{"formula": "Al3N2P", "sg": "Cm", "case": "neutral N vacancy (site 1 of 4), 36-atom cell", "xc": "DFT (PBEsol)", "remark": "doubtful", "net spin magnetisation per cell [μB]": 0.110, "max. atomic spin moment m_s [μB]": 0.007}
{"formula": "hexagonal MgMoN2", "sg": "No. 194", "case": "substitutional Sc on the Mg site, x_Sc = 12.5%", "xc": "DFT (PBEsol)", "remark": "doubtful: the moment doesn't fit the electron count, so bands are partly filled on this k-mesh", "net spin magnetisation per cell [μB]": 0.626, "max. atomic spin moment m_s [μB]": 0.067}
{"formula": "stannite Cu2CdSiTe4", "sg": "I-42m", "case": "Br substituting for Te, 1 in 16", "xc": "DFT-LDA", "remark": "doubtful: the moment doesn't fit the electron count, so bands are partly filled on this k-mesh", "net spin magnetisation per cell [μB]": 0.781, "max. atomic spin moment m_s [μB]": 0.134}
{"formula": "triclinic US2O9", "sg": "No. 2", "case": "substitutional N on the O site (site 2 of 9), x_N = 2.78%", "xc": "r2SCAN meta-GGA", "net spin magnetisation per cell [μB]": 1.001, "max. atomic spin moment m_s [μB]": 0.495}
{"formula": "tetragonal CuMn2InSe4", "sg": "No. 121", "case": "neutral Cu on the Se site, supercell of 32 atoms", "xc": "DFT (PBEsol)", "remark": "doubtful", "net spin magnetisation per cell [μB]": 0.333, "max. atomic spin moment m_s [μB]": 4.091}
{"formula": "tetragonal MnFe2Al", "sg": "No. 139", "case": "substitutional W on the Fe site, substituted fraction x = 1/16", "xc": "r2SCAN meta-GGA", "remark": "doubtful: the moment doesn't fit the electron count, so bands are partly filled on this k-mesh", "net spin magnetisation per cell [μB]": 15.76, "max. atomic spin moment m_s [μB]": 3.243}
{"formula": "tetragonal Mg3In2Ge3N8", "sg": "No. 81", "case": "substitutional Al on the Ge site (site 2 of 2), substituted fraction x = 1/6", "xc": "DSH", "net spin magnetisation per cell [μB]": 1}
{"formula": "tetragonal LiCd2InTe4", "sg": "No. 121", "case": "substitutional Sn on the In site, substituted fraction x = 1/4", "xc": "DFT-LDA", "remark": "doubtful", "net spin magnetisation per cell [μB]": 0.002, "max. atomic spin moment m_s [μB]": 0.000}
{"formula": "trirutile Ta2VO6", "case": "substitutional Ru on the vanadium site, substituted fraction x = 1/4", "xc": "PBEsol+U", "remark": "not the ground state", "net spin magnetisation per cell [μB]": 9, "max. atomic spin moment m_s [μB]": 2.531}
{"formula": "kagome-staircase nickel orthovanadate", "case": "substitutional Ir on the vanadium site, substituted fraction x = 1/4", "xc": "DFT (PBEsol)", "net spin magnetisation per cell [μB]": 9.925, "max. atomic spin moment m_s [μB]": 1.366}
{"formula": "trigonal Sn2As2Te5", "sg": "No. 164", "case": "substitutional Cl on the Te site (next to 3 As and 3 Sn), substituted fraction x = 1/20", "xc": "optB86b-vdW", "remark": "doubtful", "net spin magnetisation per cell [μB]": 0.007, "max. atomic spin moment m_s [μB]": 0.001}
{"formula": "RbInMo2O8", "sg": "P-3m1", "case": "N substituting for O (1-fold site), 1 in 24", "xc": "r2SCAN meta-GGA", "net spin magnetisation per cell [μB]": 1, "max. atomic spin moment m_s [μB]": 0.627}
{"formula": "orthorhombic SiO2 (silicon dioxide)", "sg": "No. 19", "case": "substitutional Mg on the Si site (site 2 of 2), substituted fraction x = 1/16", "xc": "DFT (PBEsol)", "net spin magnetisation per cell [μB]": 2, "max. atomic spin moment m_s [μB]": 0.307}
{"formula": "triclinic Ag3MnP2O8", "sg": "No. 2", "case": "neutral O monovacancy (site 1 of 4), supercell of 42 atoms", "xc": "DFT (PBEsol)", "net spin magnetisation per cell [μB]": 12, "max. atomic spin moment m_s [μB]": 3.493}
{"formula": "cubic MgZrCo4", "sg": "No. 216", "case": "neutral Co monovacancy, supercell of 24 atoms", "xc": "DFT (PBEsol)", "remark": "doubtful", "net spin magnetisation per cell [μB]": 12.61}
{"formula": "tetragonal RbK2TeH", "sg": "No. 123", "case": "substitutional Bi on the Te site, substituted fraction x = 1/8", "xc": "PBEsol+D3(BJ)", "net spin magnetisation per cell [μB]": 0.999}